Computed values

r²SCAN+rVV10 run on HfSe2 (space group #164), cleavage along the (0001) plane, 1T polytype, cleaved between atomic planes 3.10 Å apart, Se-terminated on both sides finished: traction at a rigid opening displacement of 0.15 Å = 0.74 GPa, traction at a rigid opening displacement of 0.3 Å = 1.17 GPa, traction at a rigid opening displacement of 0.45 Å = 1.38 GPa, traction at a rigid opening displacement of 0.6 Å = 1.46 GPa, traction at a rigid opening displacement of 0.64 Å = 1.46 GPa, traction at a rigid opening displacement of 0.8 Å = 1.42 GPa
DFT-r2SCAN run on SiC (space group P63mc), cleavage on the (10-14) plane, 4H polytype, cut between atomic planes 0.16 Å apart, with Si outermost on one side and C on the other finished: traction at a rigid opening displacement of 0.15 Å = 34.9 GPa, traction at a rigid opening displacement of 0.3 Å = 57.0 GPa, traction at a rigid opening displacement of 0.45 Å = 69.3 GPa, traction at a rigid opening displacement of 0.6 Å = 74.3 GPa, traction at a rigid opening displacement of 0.68 Å = 74.7 GPa, traction at a rigid opening displacement of 0.8 Å = 72.8 GPa